Within r2SCAN+U, Mo(SO₄)S (space group P4/nmm) is found to have a theoretical density of 3.67 g/cm^3 and a formation energy with respect to competing phases of 115 meV per atom.